At the r2SCAN level, cerium uranium antimonide (CeUSb2) [#164] shows a density of 7.65 g/cm³, an energy above competing phases of 141 meV/atom, a cohesive energy of 4.57 eV/atom and a states at Fermi level of 0.32 per eV per atom.